Simulation summary

CuNi5Co4 (Cm, No. 8) by DFT-PBEsol -> net magnetization 0.96 μB/atom
Cu2Fe3Ni3 (Cmmm, No. 65) by DFT-HSE06 -> net magnetization 1.50 μB/atom
Ni7YLa (R3m, No. 160) by DFT-r2SCAN -> net magnetization 0.18 μB/atom
CuTbSb2(100) surface (P4/nmm, No. 129), 4.3 Å film by DFT-PBEsol -> net magnetization 1.42 μB/atom
LaCo2 (P6/mmm), (11-20) surface, 9.7 Å film by HISS (remark: doubtful: the cells may be in different spin or electronic states, so their differences needn't come from the stated change) -> net magnetization 0.95 μB/atom
MnCs2Br6(111) surface (Fm-3m, No. 225), 12.2 Å film by EV93 -> net magnetization 0.33 μB/atom
FeCd4OSe4(100) surface (I-4, No. 82), 13.6 Å film by DFT-HSE06 -> net magnetization 0.40 μB/atom
LaCoBC (P4/nmm) by HISS (remark: doubtful: the cells may be in different spin or electronic states, so their differences needn't come from the stated change) -> net magnetization 0.30 μB/atom
Co5Ru2, (0001)-oriented slab, about 14 Å thick ({111} on the underlying cubic axes) by DFT-PBEsol -> net magnetization 1.10 μB/atom
CuNiCoTi(110) surface (P4mm, No. 99), 4.2 Å film by DFT (LDA) (remark: doubtful) -> net magnetization 0.00 μB/atom
CoIr3(100) surface (Imm2, No. 44), 8.1 Å film by BEEF-vdW -> net magnetization 0.55 μB/atom
Rh2SrO6 (P-31m, No. 162) by r²SCAN+D3(BJ)-ATM -> net magnetization 0.44 μB/atom
Ni3CuCo6Ru6 (Fmm2, No. 42) by DFT-r2SCAN -> net magnetization 0.99 μB/atom
Fe3PtNi3 (I4mm) by DFT-r2SCAN -> net magnetization 1.63 μB/atom
Ga2Co2Y(100) surface (I4/mmm, No. 139), 4.0 Å film by PBEsol+SOC (remark: doubtful) -> net magnetization 0.24 μB/atom
Co3Ta(100) surface (I4/mmm, No. 139), 7.2 Å film by HSE12s -> net magnetization 1.16 μB/atom
Ni2Co2Fe(11-20) surface (R3m, No. 160), 6.1 Å film by DFT-r2SCAN -> net magnetization 1.67 μB/atom
MnTiSb (Pnma, No. 62) by DFT-r2SCAN (remark: doubtful) -> net magnetization 0.68 μB/atom
VTiO4, (010)-oriented slab, about 8 Å thick ({100} on the underlying tetragonal axes) by DFT-PBEsol -> net magnetization 0.11 μB/atom
β-bismuth ferrite(100) surface (Pnma, No. 62), 5.5 Å film by DFT-HSE06 (remark: not the ground state) -> net magnetization 1.00 μB/atom
Fe3LaCaSrO9 (P3m1, No. 156) by DFT-PBEsol -> net magnetization 0.64 μB/atom
Co3Fe3Ni (Fmm2, No. 42) by DFT-r2SCAN -> net magnetization 2.10 μB/atom
Tm (thulium), (001)-oriented slab, about 8 Å thick, with La for the outermost Tm by HSE03 (remark: doubtful) -> net magnetization 0.67 μB/atom
Ni4Fe3Mn3(110) surface (P4/mmm, No. 123), 6.9 Å film by DFT-HSE06 -> net magnetization 2.41 μB/atom